We ran r2SCAN+rVV10 on a film of cubic KMgF$_3$ (100) on tetragonal K$_2$MgH$_4$ (001) and found that its W$_{sep}$ is 1.22 J m-2, its closest atomic contact across the interface is 1.96 Å and its interface dipole is 1.12 eV. When P-3m1 SnS2(0001) on R-3m Bi2Te2Se(0001) is calculated with r2SCAN+rVV10, the W$_{sep}$ is 0.219 J m-2, the closest atomic contact across the interface is 3.58 Å and the interface dipole is 0.171 eV.